Compound  Space group  Method  Formation energy from the elements [eV/atom]  observed
Re3B  R-3c  r²SCAN  0.01  -
BaTaN2  P4/nmm  GGA-PBEsol  -1.10  -
PtO2  Pbcn  r²SCAN  -0.60  PtO2 (phase not stated): formation enthalpy = -133.3 kJ/mol
RbTlZnSiTe4  I222  HSE  -0.54  -
LiBC  R3m  vdW-DF3-opt2  -0.33  -
Rh2B  Pbcn  r²SCAN  -0.27  -
BaSr2As  R-3m  r2SCAN+rVV10  -0.76  -
Mg2CdO3  P-3m1  r²SCAN  -2.36  -
Ga2SnSe3  R3m  r2SCAN+rVV10  -0.57  -
Be3TeSe2  Cc  r2SCAN+rVV10  -0.76  -
Ti5Pt3  P6_3/mcm  r²SCAN  -0.85  -
ordered W0.5Mo0.5S2  P-6m2  vdW-DF-cx  -0.94  -
Ac4Mg3Cd5Al8  P-4m2  r²SCAN  -0.36  -
SrSn2P2  R-3m  r²SCAN  -0.60  -
MgZrTe2  P63/mmc  r2SCAN+rVV10  -0.89  -
ordered CdAs0.5P0.5  Pca2_1  HSE  -0.11  -
AgInP4S6  P3  r²SCAN  -0.33  -
TlCdO2  P4/mmm  r²SCAN  -0.85  -
TaReSi4  P4/mmm  r²SCAN  -0.35  -
K2MgSb  P4/nmm  r²SCAN  -0.53  -
MgSi4C4  P6_3/mmc  HSE  -0.19  -
Mg3TeO6  R-3  r²SCAN  -2.34  -
Cd2Zn3InGa4As5S5  Pmm2  r²SCAN  -0.65  -
AuAsTe  C2/c  r2SCAN+rVV10  -0.05  -